First-principles data

Compound; Symmetry; System; Theory; Result
BC18O2F15; P-1, triclinic; nitrogen substituting for oxygen (N(O)); r²SCAN+rVV10, against HSE06's band edges; "trap depth of the deepest defect level, relative to the nearest band edge 2.31 eV; donor depth below Ec 4.79 eV; EA − EV 2.50 eV; classical energy barrier to non-radiative capture at the defect 2.67 eV; E_peak of the acceptor emission 2.09 eV"
TaI2Cl2; Immm, orthorhombic; hydrogen at an interstitial site (H(i)); r²SCAN+rVV10, against HSE06's band edges; "trap depth of the deepest defect level, relative to the nearest band edge 0.86 eV; donor depth below Ec 0.86 eV"
Bi7As9O24; P1, triclinic; germanium substituting for arsenic (Ge(As)); r²SCAN+rVV10, against HSE06's band edges; "trap depth of the deepest defect level, relative to the nearest band edge 1.55 eV; donor depth below Ec 2.27 eV; EA − EV 1.55 eV"
GeSi3C4; I-42m, tetragonal; boron substituting for carbon (B(C)); r²SCAN+rVV10, against HSE06's band edges; "trap depth of the deepest defect level, relative to the nearest band edge 0.71 eV; dopant acceptor level above the VBM 0.71 eV"